Simulation summary

GeC (germanium carbide) (R-3m, rhombohedral), under biaxial strain of -2.4% in the (0001) plane | GFN1-xTB (tight binding) | volume: 12 Å³ per atom